According to HSE06 on r2SCAN geometries, an O atom (bonded to 1 In, 2 Ga and 1 Zn; 3.29 Å from the defect) at interstitial H (charge +1; as a hydroxyl; nearest metals In at 2.5 Å, Ga at 2.6 Å, In at 2.7 Å, In at 2.7 Å and In at 2.8 Å) in amorphous mixed oxide of indium, gallium and zinc in the atomic proportions 3:1:1 (remark: such values missed their lab check; a learned potential made the glass; the sign means little, as η is near 1) has a ¹⁷O QCC (C_Q) of 1.67 MHz. At the harmonic transition-state theory on RPBE//rev-vdW-DF2 level, Mo(CO)2(NO)(a) → Mo(CO)2(a) + NO(a) on the molybdenum (321) surface (remark: the saddle has no imaginary mode on a rigid slab) shows a log10 of the forward rate coefficient in s⁻¹ at 200 °C of 7.5, a log10 of the forward rate coefficient in s⁻¹ at 300 °C of 8.5, a log10 of the forward rate coefficient in s⁻¹ at 400 °C of 9.1 and a log10 of the reverse rate coefficient in s⁻¹ per surface site at 300 °C, for unit coverages of the reacting species of 6.5. At the DFT (PBEsol) level, Ca$_{2}$HfO$_{4}$ in the Ruddlesden-Popper structure (stress-free, space group Pbca, the ideal Ruddlesden-Popper cell's axes a ≤ b, single domain at 0 K and fixed strain) shows a static relative permittivity along the a axis of 20.9, a static dielectric constant along b of 20.9 and a static permittivity parallel to the c axis of 14.5. According to LAK ΔSCF on r2SCAN geometries, a Zn atom (with a share of the trapped electrons; neighbours O at 1.96, 2.06 and 2.07 Å; nearest metal In at 2.62 Å; 2.63 Å from the defect) at interstitial H (charge -1; as a hydroxyl; nearest metals Zn at 2.3 Å, Zn at 2.6 Å, Zn at 2.6 Å, Zn at 2.6 Å and Zn at 2.7 Å) in amorphous InZnO_x (In/Zn = 1/2) (remark: not checked against measurements; a learned potential made the glass; it may ionize in a larger cell; metals trap two of the electrons, and in HSE06 such forms are almost never as stable as charge +1; without the cell's charged background, about 0.2 eV higher per unit of positive charge) has a core-electron binding energy shift ΔCEBE of Zn 2p from the Zn mean in the defect-free film of -0.12 eV. According to DFT (r2SCAN), decohesion at a (111) layer of aluminum atoms substituting for copper in copper (Cu) (space group Fm$\bar{3}$m) (1 Al per 4 primitive in-plane unit cells (planar density 4.52 × 10¹⁴ cm⁻²), electrically neutral cell, fracture plane between layers initially 2.06 Å apart) (remark: not checked against measurements) has a W$_{sep}$(with Al) − W$_{sep}$(pure) per Al atom for rigid cleavage of -0.22 eV, a critical cleavage stress σ$_{c}$ for rigid separation of 21.7 GPa and a relative change in peak traction with respect to the pure crystal of -2.4 %. At the DFT (r2SCAN) level, a Zn atom (bonded to 4 O; to 3 O without the defect; 3.01 Å from the defect) at interstitial H (charge +1; as a hydroxyl; nearest metals In at 2.6 Å, In at 2.7 Å, Zn at 3.0 Å, Zn at 3.6 Å and Zn at 3.8 Å) in low-density amorphous InGaZnO$_{4}$ (4.75 g/cm³) (remark: not checked against measurements; a learned potential made the glass; without the cell's charged background, about 0.2 eV higher per unit of positive charge; with the core hole its sign may differ) shows a Zn 1s binding energy shift in the initial-state approximation, relative to the Zn mean in the pristine film of 0.70 eV and an initial-state ΔBE(Zn 1s) vs. the same atom without the defect of 0.12 eV. According to transition-state theory on optB88-vdW//r2SCAN+rVV10, the reaction MoCl5 → MoCl4* + Cl* at a full inhibitor layer of 1,3-dimethylimidazol-2-ylidene (bound by IMe → C5H7N2* + ½ H2; 3.4 per nm²), less one molecule per cell, on bare W(110) surface (surface cell area 1.48 nm², p = 10 Pa) (remark: not checked against measurements; an unconfirmed saddle; with estimated vibrations) has a decadic logarithm of the reverse reaction rate constant, k in s⁻¹, at 400 °C of 11.4 and a base-10 logarithm of the reactive sticking coefficient, 400 °C of 0.0. According to DFT (r2SCAN), Sn-doped Σ5 (210)[001] symmetric tilt grain boundary in fcc Rh (substitutional (Rh replaced), solute loading 3.1 atoms per nm²) has a closest Sn-Rh approach of 2.81 Å, a Bader partial charge on the Sn solute of 0.76 e and a change in grain boundary normal expansion with respect to the clean boundary of 0.14 Å.